Computed values

fragmentation of gaseous SeCl(NiPr2) into SeCl and NiPr2⁻ upon electron capture | CCSD(T)//ωB97X-D3(BJ) (remark: not checked against measurements) | 0 K thermochemical limit for the reaction 1.57 eV